compound; symmetry; case; functional; remark; result
otherwise H-terminated Ge(001)-(2×1); -; reaction SnCl4(g) → SnCl3* + Cl* (dissociative adsorption) at the two atoms of one dimer (bare Ge and bare Ge), surface supercell of 2.56 nm²; HSE06-D3(BJ)//r²SCAN+rVV10; not checked against measurements; ΔE_rxn from the separated reactants to the product -2.91 eV
reaction [Sc(NO3)(H2O)5]²⁺ ⇌ [Sc(NO3)(OH)(H2O)4]⁺ + H⁺ in aqueous solution; -; ligand, in any protonation state: nitrate; ωB97M-V/C-PCM//B3LYP-D4 with no outer waters and a literature proton hydration energy; the same calculation in ωB97M-V/SMD missed its lab check; acid ionization constant (pK_a) at 25 °C -5.2
amorphous phase of Mo36Si54O10; -; formed by rapid cooling of the melt; GGA-PBEsol; "its elements have begun to separate, so it may depend on the cell's size; a learned potential made the glass"; "closest O···O contact 2.24 angstrom; minimum O–Mo pair distance r_min 2.03 angstrom; minimum O–Si pair distance r_min 1.59 angstrom; closest Mo···Mo contact 2.40 angstrom; minimum Mo–Si pair distance r_min 2.33 angstrom; closest Si···Si contact 2.26 angstrom"
SiO2 film on (11-20)-oriented 4H-SiC; -; "Si atom (bonded to 1 N at 1.76 Å, 1 O at 1.79 Å and 2 C at 1.80 to 1.82 Å; bonded to the added N; 0.9 Å into the 4H-SiC from the interface) at N on C's site with added H (charge +2; 0.5 Å into the 4H-SiC from the interface) in a stack"; PBEsol ΔSCF on HSE06 geometries; "atoms' shifts narrowly missed their lab check; one small model of the interface; the frozen core made Si's shifts 12% too large in test molecules"; "ΔBE (Si 2p, same atom, with defect minus without) 2.29 eV; Si 2p initial-state shift referenced to the same atom without the defect 2.30 eV; final-state term of ΔE_B(Si 2p) relative to the same atom in the defect-free model -0.01 eV"
bare anatase TiO2(101); -; "O atom (bonded to Ru; one of 2 alike) of intact adsorbed RuO4, coverage 0.86 per nm²"; HSE06 ΔSCF on r²SCAN+rVV10 geometries; "not checked against measurements; less sure, as electrons probably drifted into a level that the hole pulls down"; O 1s core-electron binding energy shift (ΔCEBE) relative to O bound to Ru in an isolated RuO4 molecule -1.16 eV
bare W(110); -; "Cl atom (in Cl3Ti; bonded to Ti, and to W of the surface; one of 2 alike) of the adsorbed product of the step TiCl4 → TiCl3* + Cl*, coverage 0.88 per nm²"; r²SCAN+rVV10; the product may have lower forms; "internuclear distance of the chlorine-titanium bond 2.34 angstrom; chlorine–tungsten bond distance to the surface 2.52 angstrom; height above the topmost non-hydrogen atom of the adsorbate-free surface 2.6 angstrom"
diamond cubic Si; -; defect pair of Pt on a lattice site and Sn on a lattice site, charge -1, spin 1/2, about C1 symmetry, nucleus: Pt with 3 Si at 2.31 Å and 1 Sn at 2.56 Å, part of the defect and with the most spin; HSE06 hybrid DFT; sensitive to the k-mesh; "Voronoi spin population of the atom 0.232 electrons; s-projected spin magnetization within the atom's PAW sphere -0.001 electrons; N_p↑ − N_p↓ in the atom's PAW sphere 0.027 electrons; d-orbital spin population in the atom's PAW sphere 0.070 electrons"
F-adsorbed Au(100) (θ = 3.0 F/nm², initially adsorbate-free surface); -; removal of one surface atom as AuF(g), cell area 1.34 nm²; r²SCAN+rVV10; "not checked against measurements; an upper bound"; ΔE_removal at the most favorable site found, with any ligands drawn from the surface 4.11 eV
polar o-HfO2 (010) (bulk Pmn2_1, free-standing slab, 6 cation layers); -; indices for (a, b, c) = (3.4, 5.1, 3.8) Å, 2 H2O(ads) per 26 Å² on each side; r²SCAN on r²SCAN+rVV10 geometries; not checked against measurements; "total energy referenced to the bulk monoclinic (P21/c) crystal and isolated H2O molecules at T = 0 K 128.7 meV per cation; total energy of the corresponding bulk phase relative to the bulk m-phase (P21/c) 125.0 meV per cation"
P42/nmc HfO2 containing 6.25 cation% Al, 6.25 cation% Gd and compensating vacancies on 3.12% of O sites; -; σ = 0, single SQS configuration, Hf28Al2Gd2O62; r²SCAN+rVV10; the tetragonal cell is distorted, and is tetragonal only on average; cell volume normalized per cation site 33.19 Å³
outward diffusive transport of C at the mixed Ni–Si termination of NiSi(010); -; b < a < c setting, 1.7 C/nm², from the most stable site 2.15–4.3 Å deep to the most stable site within 2.15 Å of the surface; BEEF-vdW on rescaled rev-vdW-DF2 geometries; "not checked against measurements; metastable, as a structure with a displaced host atom lies lower; the saddle leads to a state with a displaced host atom; not the effective barrier, as the route passes a lower minimum that would trap the atom"; energy of the saddle point relative to the starting site, without zero-point energy 0.33 eV
a-InGaZnO (In:Ga:Zn = 1:4:1); -; "Ga atom (bonded to 4 O; 3.60 Å from the defect) at interstitial H (charge -1; as a hydroxyl; nearest metals Ga at 2.2 Å, Ga at 2.7 Å, Ga at 2.7 Å, Ga at 2.8 Å and In at 3.0 Å)"; r2SCAN meta-GGA; "such values missed their lab check; a learned potential made the glass; metals trap two of the electrons, and in HSE06 such forms are almost never as stable as charge +1; includes a lasting rearrangement of the glass; the sign means little, as η is near 1"; "⁷¹Ga quadrupolar coupling constant C_Q 7.7 MHz; asymmetry η_Q of the quadrupole coupling tensor 0.90"
the reaction RuOF4* + Si* → RuOF3* + SiF* on Ru(0001) precovered with 11.8 Si per nm²; -; 1.02 nm² cell; harmonic transition-state theory on optB88-vdW//rev-vdW-DF2; "the same calculation in rev-vdW-DF2 missed its lab check on clean surfaces' barriers; the surface itself rearranges; an adsorbed state may be short-lived; it may split as it lands; the layer has a lower arrangement that the search missed; the barrier may be too high, as the path starts above the reactants' lowest state; the layer rearranges into a higher form than its reference, and a lower one may exist; only an estimate, as no saddle converged; may be too fast, as any rise to the separated fragments isn't counted"; "log₁₀(k_1/s⁻¹), forward step, per site with θ = 1 for each adsorbed reactant, T = 200 °C -3.7; log₁₀(k_1/s⁻¹), forward step, per site with θ = 1 for each adsorbed reactant, T = 300 °C -0.8; log₁₀(k_1/s⁻¹), forward step, per site with θ = 1 for each adsorbed reactant, T = 400 °C 1.2"
hydroxylated α-cristobalite SiO2(101) (single silanols, 4.9 OH/nm²); -; "band of the bend of OH bonded to Si (mixed with the Si-O stretch of OH bonded to Si; motion of the slab's own bonds; the lower in wavenumber of 2 such; one mode per cell), simulation cell of 1.6 nm²"; r²SCAN+rVV10; such values missed their lab check in r2SCAN+rVV10; harmonic frequency 939 cm-1
an O vacancy with added 2 F near the interface of orthorhombic HfO2(100) on amorphous SiO2; -; 0.7 Å into the orthorhombic HfO2 from interface 1; HISS; "one site in one model; includes a wider rearrangement of the stack; involves a charge at which the stack's own anions bond to each other; the same calculation in HSE06 missed its lab check"; (+2/+1) charge transition level above the VBM of orthorhombic HfO2 2.27 eV
Zn-Hf co-doped h-BN-like Al0.75Sc0.25N (8.33% Zn, 8.33% Hf of cation sites), constrained to be planar; -; σ = 0, single SQS configuration, Al28Sc12Hf4Zn4N48; DFT-LDA; not checked against measurements; energy relative to the wurtzite phase 37.8 meV per formula unit
the reaction H2* → 2 H* on Si-terminated MnP-type RhSi(011) (axes b < a < c) precovered with 12.6 Si per nm²; -; 1.58 nm² cell; optB88-vdW//rev-vdW-DF2; "the same calculation in rev-vdW-DF2 missed its lab check on clean surfaces' barriers; the search may have missed a lower arrangement of the layer"; "activation energy from the adsorbed reactant 0.69 eV; reverse activation barrier from the separately adsorbed products 1.31 eV; E_TS relative to the gas-phase reactant 0.60 eV; transition-state energy relative to that on the clean surface, both referenced to the gas phase 0.35 eV"
WN; Pm-3m, no. 221; Sb replacing N, Δμ_i ≤ 0 and vacancy E_f ≥ 0 as the only bounds on the rich limits, no limits from other compounds; RPBE on r²SCAN geometries; not checked against measurements; "solution energy of Sb under W-rich conditions, relative to bulk Sb 6.39 eV; solution energy of Sb under N-rich conditions, relative to bulk Sb 6.86 eV"
Mg on Ga's site with added H near the interface of Al2O3 on GaN(0001); -; 0.6 Å inside GaN from interface 1, Al2O3/GaN on the (0001) Ga face; HISS; "one site in one model; not checked against measurements"; reaction energy ΔE of passivation by atom exchange with H2 molecules, for a Fermi level in the middle of the GaN band gap (ΔE < 0 if exothermic) -0.66 eV
hydroxylated w-ZnO(0001) with a bridging OH coverage of 5.6 nm⁻²; -; "Cl atom (bonded to Si; accepting an H bond from O) of intact adsorbed SiHCl3, θ = 0.92 nm⁻²"; r²SCAN+rVV10; "the slab has an unscreened polarization field; at best metastable, as a reacted form is lower; a bond of the surface opens"; "internuclear distance of the chlorine-silicon bond 2.19 angstrom; H-bond distance as acceptor, measured to the H on the donor O 2.28 angstrom; height above the topmost non-hydrogen atom of the adsorbate-free surface 3.0 angstrom"
amorphous In-Ga-Zn oxide (In:Ga:Zn = 5:1:6); -; O atom (bonded to 3 In at 2.03 to 2.24 Å), defect-free, quenched sample 6; r2SCAN meta-GGA; "such values missed their lab check; a learned potential made the glass"; "¹⁷O C_Q 4.59 MHz; asymmetry η_Q of the quadrupole coupling tensor 0.42"
a bilayer of ZrSSe (S-Zr-Se from the bottom) on ZrS2 in AbC AbC stacking; -; sites lettered from the bottom, anions in capitals, strained to a common lattice; optB86b-vdW; not checked against measurements; theoretical E_g 0.45 eV
Zn-substituted polar orthorhombic Hf0.5Zr0.5O2 with Zn on 3.12% of cation sites and 1.56% of the O sites vacant to compensate it; -; uniform cation-plane-crossing switching path through Pbcm (oxygen crosses), (001) film, ε_biax = -2%, one quasirandom Zr16Hf15ZnO63 cell; GGA-PBEsol; not checked against measurements; "ferroelectric switching barrier 124.7 meV per formula unit; energy offset of the reversed-polarization state from the starting state, without dopant migration 0.7 meV per formula unit; c-axis spontaneous polarization, half the polarization change on switching 64.8 μC cm⁻²"
gas-phase dissociative electron attachment e⁻ + InMe2(nBu) → InMe2⁻ + nBu; -; -; CCSD(T)//ωB97X-D3(BJ); not checked against measurements; thermochemical threshold E_th(0 K) 1.28 eV
S-adsorbed Al(100) (θ = 12.6 S/nm², initially adsorbate-free surface); -; cell area 1.27 nm²; r²SCAN+rVV10; "a rebuilt layer, which a real surface needn't reach; from a provisional projection"; "back-bond strength as mean ICOHP before modification, Al–Al bonds that stay intact at surface Al bonding to 2 added S -1.88 eV; mean ICOHP per intact Al–Al back bond in the modified surface, surface Al carrying 2 added S -1.75 eV"
the reaction Ir(EtCp)(cod)* + H* → Ir(cod)* + EtCpH* on Ir(211) precovered with 5.5 H per nm²; -; 1.82 nm² cell, EtCpH: 1-ethylcyclopentadiene, cod: 1,5-cyclooctadiene; harmonic transition-state theory on rev-vdW-DF2; "this method missed its lab check on clean surfaces' barriers; an adsorbate's ring lies on the surface, and has nearly left its metal; the barrier may be far too high, as the path may not begin at the reactant's lowest pose; the barrier may be too low, as DFT didn't follow the whole path; only an estimate, as no saddle converged; may be too fast, as any rise to the separated fragments isn't counted"; "log₁₀(k_1/s⁻¹), forward step, per site with θ = 1 for each adsorbed reactant, T = 200 °C -12.5; log₁₀(k_1/s⁻¹), forward step, per site with θ = 1 for each adsorbed reactant, T = 300 °C -7.5; log₁₀(k_1/s⁻¹), forward step, per site with θ = 1 for each adsorbed reactant, T = 400 °C -4.0"
β-Si3N4(0001) with 6.0 NH2/nm² and 6.0 NH/nm²; -; "band of the C-C stretch of CH bonded to two C (mixed with the bend of CH bonded to two C; the highest in wavenumber of 3 such; 2 modes per cell) at the reacting site after the step N-H* + SiPh(OMe)3 → N-SiPh(OMe)2* + MeOH, simulation cell of 1.5 nm²"; rev-vdW-DF2; "such values missed their lab check in r2SCAN+rVV10; the product may have lower forms"; intensity-weighted band center in the harmonic approximation 1579 cm-1
gaseous InBr3(CO); -; name: tribromo(carbonyl)indium; binary-encounter-Bethe (BEB) theory on Hartree-Fock orbitals with an ωB97M-V threshold; this method missed its lab check; maximum total EI cross section 17.2 Å²
amorphous In-Zn-O with In:Zn = 1:1; -; "O atom (bonded to 3 In and 1 Zn; 3.86 Å from the defect) at an O vacancy with one H 2.3 Å away (charge -1; as H on metal; the missing O was bonded to 1 In and 3 Zn; the metals nearest to the vacant site are In at 1.9 Å, Zn at 2.0 Å, Zn at 2.2 Å, Zn at 2.2 Å and In at 3.0 Å)"; r2SCAN meta-GGA; "not checked against measurements; a learned potential made the glass; it may ionize in a larger cell; metals trap two of the electrons, and in HSE06 such forms are almost never as stable as charge +1; without the cell's charged background, about 0.2 eV higher per unit of positive charge; with the core hole its sign may differ"; "O 1s binding energy shift in the initial-state approximation, relative to the O mean in the pristine film -0.02 eV; defect-induced initial-state shift in the O 1s binding energy of the same atom -0.06 eV"
the gas-phase ion-pair formation e⁻ + Ti(CH2Ph)Cl3 → Ti(CH2Ph)Cl2⁺ (rearranged) + Cl⁻ + e⁻; -; -; ωB97M-V//ωB97X-D3(BJ); not checked against measurements; thermochemical threshold E_th(0 K) 6.97 eV
clean InN (11-20) facet; -; "reaction N2H4(g) → NH2* + NH2* (dissociative adsorption; NH2 goes to the N atom and NH2 to the In atom) at two bonded surface atoms (bare In and bare N), surface supercell of 1.40 nm²"; rev-vdW-DF2//r²SCAN+rVV10; "r2SCAN+rVV10 missed its lab check on barriers; a higher saddle may lie on the way"; "activation barrier relative to the adsorbed state 3.02 eV; transition-state energy relative to the separated reactants 1.17 eV; reverse activation energy 2.67 eV"
a-InGaZnO (In:Ga:Zn = 10:1:1); -; In atom (bonded to 6 O at 2.11 to 2.26 Å), quenched structure 7, no defects; r2SCAN meta-GGA; "such values missed their lab check, which had only other elements; a learned potential made the glass"; "¹¹⁵In nuclear quadrupole coupling constant (C_Q) -97 MHz; asymmetry η_Q of the quadrupole coupling tensor 0.48"